When BeC2N4H2 (Cc) is calculated with PBE, the V/N is 14.1 Å³ per atom.
When NbPSe3 (R-3) is calculated with r2SCAN+rVV10, the V/N is 22.1 Å³ per atom.
When SrIrSn3 (I4mm) is calculated with PBE, the V/N is 26.4 Å³ per atom.
We ran r2SCAN+D4 on SiCH5Br (Cmc21) and found that its V/N is 15.4 Å³ per atom.